Crystal & Symmetry & Theory & ΔH_f [eV/atom] & experiment \\
\hline
orthorhombic platinum(IV) sulfide & #61 & r2SCAN+rVV10 & -0.37 & PtS2 (P-3m1): formation enthalpy -110.4 kJ/mol (298 K) \\
cubic Sc₂CoRh & #225 & r2SCAN & -0.68 & - \\
triclinic CsNiP & #2 & r2SCAN+rVV10 & -0.53 & - \\
monoclinic RbTl₂WF₆ & #12 & r2SCAN+U & -2.41 & - \\
tetragonal Rb₂CdCl₂F₂ & #139 & r2SCAN+rVV10 & -2.42 & - \\
triclinic Mn₁₅O₂₈ & #2 & r2SCAN+U & -1.81 & - \\
Na2TcF7 & C2/c & r2SCAN & -2.63 & - \\
orthorhombic Sc₄IrTe & #62 & r2SCAN & -0.92 & - \\
tetragonal Y₂CoPt₃Si₄ & #115 & r2SCAN & -1.08 & - \\
trigonal Rb₃Ag₂CrF₉ & #164 & r2SCAN+U & -2.52 & - \\
Cs4NdPm3Se8 & R-3m & r2SCAN+rVV10 & -2.03 & - \\
tetragonal Ca₃Pd₅Zn₂ & #127 & r2SCAN & -0.64 & - \\
TaMn12 & Fmm2 & r2SCAN & 0.12 & - \\
monoclinic Ca₂Pt₃O₈ & #12 & r2SCAN & -1.52 & - \\
tetragonal Cu₅InP & #123 & r2SCAN & -0.03 & - \\
monoclinic C₁₈H₁₀F₂N₂O₄ & #14 & r2SCAN+rVV10 & -0.26 & - \\
trigonal Cs₂KMnI₆ & #164 & r2SCAN+U+rVV10 & -1.26 & - \\
Rb3La3ZrSe8 & R-3m & r2SCAN+rVV10 & -1.96 & - \\
Ba6PdP2N & P21/c & r2SCAN+rVV10 & -0.87 & - \\
orthorhombic La₃NiSi₃ & #44 & r2SCAN & -0.77 & - \\
orthorhombic C₄H₉Br₂NO₂ & #19 & r2SCAN+rVV10 & -0.42 & - \\
Sc2GaSn3 & I41/amd & r2SCAN & -0.48 & - \\
rhombohedral Ta₂V₃Co & #166 & r2SCAN & -0.17 & - \\
tetragonal CaSc₄Pt₅ & #123 & r2SCAN & -1.26 & - \\
C14H14O2Se & P-1 & r2SCAN+rVV10 & -0.09 & - \\
hexagonal LaAu₂Zn₃ & #191 & r2SCAN & -0.54 & - \\
tetragonal MgPd₆Pt & #123 & r2SCAN & -0.25 & - \\
monoclinic TlLa(SeO₃)₂ & #15 & r2SCAN & -1.69 & - \\
Cs2PtBr4 & P4/mmm & r2SCAN+rVV10 & -1.31 & - \\
tetragonal Ag₂MgGaSe₄ & #82 & r2SCAN+rVV10 & -0.56 & - \\
Li7CuSi2 & Pnma & r2SCAN & -0.25 & - \\
triclinic C₃H₇NO & #2 & r2SCAN+rVV10 & -0.31 & - \\